First-principles data

Within r2SCAN ΔSCF on r2SCAN+rVV10 geometries, a Hf atom (bonded to 4 F, and to 2 O of the surface) of intact adsorbed HfF4 on amorphous SiO2 slab with 2.1 –OSiMe3/nm² and 2.1 OH/nm² on its surface (coverage 0.69 per nm²) (remark: not checked against measurements; one small patch, and a learned potential made the glass; the surface is metastable, as it has a lower form; less sure for a transition metal in a compound) is found to have a ΔBE(Hf 4f7/2) vs. gas-phase HfF4 (reference Hf bonded to 4 F) of -2.68 eV, a Hf 4f7/2 binding-energy shift excluding final-state relaxation, relative to Hf coordinated to 4 F in gaseous HfF4 of -1.46 eV and a Hf 4f7/2 core-level shift minus its initial-state part, relative to Hf bonded to 4 F in gas-phase HfF4 of -1.22 eV. An O atom (bonded to 1 In, 1 Ga and 1 Zn; 3.33 Å from the defect) at an O vacancy (charge 0; the missing O was bonded to 1 In and 3 Zn; nearest metals Zn at 1.5 Å, In at 1.9 Å, Zn at 2.3 Å, Zn at 2.5 Å and Zn at 3.7 Å) in amorphous In-Ga-Zn oxide (In:Ga:Zn = 2:1:2) was studied in r2SCAN meta-GGA (remark: not checked against measurements; a learned potential made the glass; with the core hole its sign may differ), where its initial-state contribution to the O 1s binding energy shift from the average over O atoms in the defect-free film equals 0.13 eV and its O 1s binding energy shift without final-state effects, relative to the same atom in the absence of the defect equals 0.23 eV. Within r2SCAN meta-GGA, Ga on Sb's site next to a vacancy of Sb in zinc-blende GaSb (space group F-43m) (in its lowest form at each charge) (remark: not checked against measurements) is found to have a ΔV_rel (q = -1, EF = EV) of -24.7 Å³, a relaxation volume ΔV_rel of the -1 charge state, Fermi energy at the conduction band edge of -47.3 Å³, a lowest (most negative or least positive) strain derivative of the formation energy among defect orientations, (001) biaxial tension, charge state -1, Fermi level at the valence band maximum of 58 meV/%, a maximum dE_f/dε over defect orientations for biaxial tensile strain in the (001) plane, q = -1, EF at the VBM of 144 meV/%, a dE_f/dε for uniaxial stress ∥ [110] (ε > 0 in tension, q = -1, EF = E_VBM, min. over orientations) of 12 meV/% and a maximum strain derivative of the defect formation energy over orientations, uniaxial tension along [110], charge state -1, Fermi level at the VBM of 128 meV/%. the reaction Ni(CH2CHCH2)2* → Ni(CH2CHCH2)(CH2CHCH)* + H* on Si-terminated NiSi2(111) precovered with 5.2 I per nm² (1.15 nm² cell) was studied in rev-vdW-DF2 (remark: this method missed its lab check on clean surfaces' barriers), where its intrinsic activation energy of the surface step, from the adsorbed reactant equals 0.91 eV, its TS energy vs. gas-phase reactant equals -0.89 eV and its transition-state energy relative to that on the clean surface, both referenced to the gas phase equals 0.66 eV. Within r2SCAN meta-GGA, an O atom (bonded to 1 Ga and 3 Zn; 2.14 Å from the defect) at interstitial H (charge -1; as a hydroxyl; nearest metals Zn at 2.4 Å, Zn at 2.4 Å, Zn at 2.5 Å, Ga at 2.6 Å and Zn at 2.8 Å) in amorphous ternary oxide containing gallium and zinc in a mole ratio of 1 to 5 (remark: such values missed their lab check; a learned potential made the glass; metals trap two of the electrons, and in HSE06 such forms are almost never as stable as charge +1) is found to have a ¹⁷O quadrupolar coupling constant C_Q of 2.58 MHz and an asymmetry parameter of the nuclear quadrupole interaction of 0.27. An O atom (bonded to 3 In and 1 Zn; 3.11 Å from the defect) at an O vacancy holding two H (charge +2; as one H on metal and a hydroxyl; the missing O was bonded to 3 In; nearest metals In at 1.9 Å, In at 2.2 Å, In at 2.7 Å, In at 3.1 Å and In at 3.3 Å) in amorphous ternary oxide containing indium and zinc in a mole ratio of 5 to 1 was studied in r2SCAN meta-GGA (remark: such values missed their lab check; a learned potential made the glass), where its ¹⁷O quadrupolar coupling constant C_Q equals 2.21 MHz and its asymmetry parameter of the nuclear quadrupole interaction equals 0.41. Within HSE06 hybrid DFT, Y on Hf's site next to interstitial H in HfO2 (space group Pca21) (in its lowest form at each charge) (remark: the supercell may bias an open shell's anisotropy; not checked against measurements) is found to have a P_min (q = +1, EF at VBM), lowest principal value of the elastic dipole tensor Pij (P > 0 for expansion) of 8.5 eV, an elastic dipole tensor, middle principal component, q = +1, EF at VBM, positive if the defect expands the lattice of 13.9 eV and a highest elastic dipole principal value for the defect with charge +1, Fermi level at the top of the valence band (expansion positive) of 14.7 eV. Within ωB97X-D3(BJ), the transition state of the gas-phase protolysis Rh(EtCp)(chd) + N2H4 → Rh(NH2NH)(chd) + EtCpH (singlet path; EtCpH: 1-ethylcyclopentadiene, chd: 1,3-cyclohexadiene) is found to have an imag. freq. (abs. value) of 507 1/cm and a q_Hirshfeld (first reactant fragment) of 0.14 e. Within ωB97M-V//ωB97X-D3(BJ), the gas-phase protolysis ReF6 + H2O2 → Re(OOH)F5 + HF (remark: this method missed its lab check on transition metals' reaction enthalpies; strong spin-orbit coupling is left out) is found to have a 298 K reaction enthalpy of -18.2 kJ/mol, a Gibbs free energy change for the reaction at 100 °C and 1 bar of -13.9 kJ/mol, a Gibbs free energy change for the reaction at 200 °C and 1 bar of -12.7 kJ/mol, a Gibbs free energy change for the reaction at 300 °C and 1 bar of -11.6 kJ/mol and a Gibbs free energy change for the reaction at 400 °C and 1 bar of -10.6 kJ/mol. Within PBEsol on HSE06 geometries, a defect pair of substitutional carbon on the aluminum site and substitutional magnesium on the aluminum site in alpha-alumina (charge -1, spin 1/2, about C1 symmetry, nucleus: Al with 6 O at 1.76 to 2.08 Å, 2.9 Å from the atom with the most spin) is found to have a ²⁷Al CQ of -7.45 MHz and a local spin population from Voronoi analysis of 0.006 electrons. the aqueous cleavage of the Ge-O bond of Ge(GeH3)3-OH (a cluster model of germanium) by OH⁻ (3 further explicit waters, etchant at 1 mol/L, associative path) was studied in PBE0-D3(BJ)/SMD//B3LYP-D4 (remark: this method missed its lab check; no saddle was found, so a constrained structure stands in for it), where its relative Gibbs energy of TS1 (Ge-O formation, 25 °C, separated reactants taken as zero) equals 40.2 kJ/mol. Within PBE0-D3(BJ)/SMD//B3LYP-D4, the reaction of H3PO4 with MoO2(OH)–OMoO2OH (model compound for MoO3) that cleaves the Mo–O linkage in aqueous solution (2 further explicit waters, etchant at 1 mol/L, a path on which the metal first binds the new group) (remark: this method missed its lab check; a lower path may exist; the metal has fewer neighbors than in many solids, so may react far more easily than its film; the metal may hold too few waters; ωB97M-V's barriers on metals are below measured ones; forms with a further bridge, which can be much lower, were left out) is found to have a largest free energy barrier at 25 °C measured from the reactants or any preceding minimum of 30.5 kJ/mol and a log10 k (Eyring, per bond, k in s⁻¹, 25 °C, 1 M etchant) of 7.4. a 5-atom iron cluster supported on β-Si3N4(10-10) bearing 4.5 NH2 and 4.5 NH per square nanometre (lowest form found, unreacted with the surface) was studied in DFT (PBEsol) (remark: the same calculation in r2SCAN+rVV10 missed its lab check), where its E/atom above the bulk metal equals 2.16 eV and its average energy per atom needed to remove all atoms of the cluster from the surface to vacuum as free atoms equals 3.50 eV. Within LC-ωPBE-D3(BJ)/SMD//B3LYP-D4, the aqueous oxidation of the Si-H bond of SiH3-H by H2O2 with F⁻ (3 further explicit waters, etchant at 1 mol/L, its parts already together, an alternative to the lowest path found, multistep oxidation) (remark: this method missed its lab check) is found to have a largest free energy barrier at 25 °C measured from the reactants or any preceding minimum of 155.5 kJ/mol. The etch step (*Ge)(*GeF)2GeF + H2O(g) → (*Ge)(*GeF)2Ge(OH) + HF(g) (H2O replacing F) on Ge(110), with one F on each top Ge atom (1.36 nm² cell) was studied in r2SCAN+rVV10, where its change in outward dipole moment per cell after the reaction step and removal of any gaseous product, relative to the surface before the step equals 0.10 e Å. Within TASK, an O vacancy close to the o-HfO2(100)/a-SiO2 heterointerface (4.5 Å into the orthorhombic HfO2 from interface 1, at a site bonded to 3 Hf) (remark: one site in one model; a nearby site is lower; a lower state of another sort isn't counted; the same calculation in HSE06 missed its lab check) is found to have a thermodynamic transition level (+2/+1) with respect to the valence band maximum of orthorhombic HfO2 of 3.29 eV. the gas-phase abstraction Ni(N,N,N',N'-tetramethylethylenediamine)Cl2 + NH2 → Ni(CH3N(CH3)CH2CHN(CH3)CH3)Cl2 + NH3 (tmeda: tetramethylethylenediamine) was studied in ωB97M-V//ωB97X-D3(BJ) (remark: this method missed its lab check on transition metals' reaction enthalpies; spin-contaminated), where its 298 K reaction enthalpy equals -72.0 kJ/mol, its Gibbs free energy change for the reaction at 100 °C and 1 bar equals -77.6 kJ/mol, its Gibbs free energy change for the reaction at 200 °C and 1 bar equals -78.7 kJ/mol, its Gibbs free energy change for the reaction at 300 °C and 1 bar equals -79.7 kJ/mol and its Gibbs free energy change for the reaction at 400 °C and 1 bar equals -80.6 kJ/mol. Within LAK on r2SCAN geometries, an O vacancy holding one H (charge 0; as H on metal; the missing O was bonded to 2 In, 1 Ga and 1 Zn; nearest metals In at 2.1 Å, Zn at 2.2 Å, In at 2.3 Å, Ga at 3.2 Å and Ga at 3.4 Å) in a-InGaZnO4 model prepared by cooling at 270 K/ps (remark: not checked against measurements; a learned potential made the glass; it may ionize in a larger cell; this form is never the stable one in HSE06) is found to have a standard deviation of the complete electron paramagnetic resonance line shape from hyperfine coupling to indium, gallium and hydrogen nuclei of 724.0 mT, a standard deviation of the full EPR spectrum due to In, Ga and H hyperfine splittings excluding the largest-contributing nucleus of 21.4 mT and an unpaired-spin participation ratio relative to the cell size (about 170 atoms) of 0.027. cubic ZnS (F-43m) containing 1.6×10²¹ cm⁻³ substitutional Ga on Zn sites (6.25% site fraction) (periodic array of neutral dopants, at the undoped r2SCAN lattice, no spin-orbit coupling) was studied in LAK on r2SCAN geometries (remark: not checked against measurements), where its calculated mean energy of the majority-spin in-gap impurity band above the valence band maximum equals 2.70 eV, its calculated in-gap impurity band minimum above the VBM (majority spin) equals 2.43 eV, its calculated top of the spin-up (majority) in-gap impurity band, referenced to the valence band top equals 2.75 eV, its electron filling of the in-gap majority-spin dopant band equals 100 %, its percentage gallium character of the dopant-induced in-gap band in the majority spin channel equals 40 % and its contribution of the atoms neighboring Ga to the majority-spin in-gap impurity band equals 46 %. Vacancy-assisted rhodium migration in gold (space group Fm-3m) (on Au's site, paired with a vacancy of Au) was studied in RPBE on r2SCAN geometries (remark: not checked against measurements), where its 3D migration barrier equals 1.29 eV, its highest transition-state energy among the impurity hops, referenced to the ground-state impurity–vacancy complex equals 1.29 eV and its solute–vacancy binding energy (positive = attractive) equals 0.00 eV. an atomic F adlayer on the Al/Co-terminated CoAl(110) surface (4.4 F atoms/nm²) was studied in RPBE on rescaled rev-vdW-DF2 geometries (remark: the same calculation in rev-vdW-DF2 missed its lab check on pure metals), where its average adsorption energy per F atom relative to HF(g) − ½ H2(g), negative if exothermic equals -0.77 eV. A Zn atom (neighbours O at 1.93, 1.97, 2.02 and 2.09 Å; nearest metal Zn at 2.65 Å) in amorphous ternary oxide containing indium and zinc in a mole ratio of 1 to 2 (defect-free, quenched sample 3) was studied in r2SCAN ΔSCF (remark: not checked against measurements; a learned potential made the glass), where its ΔEB(Zn 2p) with respect to the pristine-film Zn average equals 0.15 eV. Within r2SCAN meta-GGA, a Ga atom (bonded to 3 O and 1 H; to 4 O without the defect; 1.74 Å from the defect) at an O vacancy holding one H (charge +1; as H on metal; the missing O was bonded to 2 Ga and 1 Zn; nearest metals Ga at 2.0 Å, Ga at 2.0 Å, Zn at 2.6 Å, Ga at 3.1 Å and Ga at 3.3 Å) in amorphous ternary oxide containing gallium and zinc in a mole ratio of 5 to 1 (remark: such values missed their lab check; a learned potential made the glass) is found to have a C_Q (e²qQ/h) of ⁷¹Ga of 26.3 MHz and an asymmetry parameter of the nuclear quadrupole interaction of 0.55. Within r2SCAN-D4//ωB97X-D3(BJ), the ligand redistribution SnCl2(g) + SiF4(g) → SnClF(g) + SiClF3(g) (remark: not checked against measurements) is found to have a ΔHTS (298 K, singlet, step 1 of 2, vs. separated reactants) of 45.6 kJ/mol.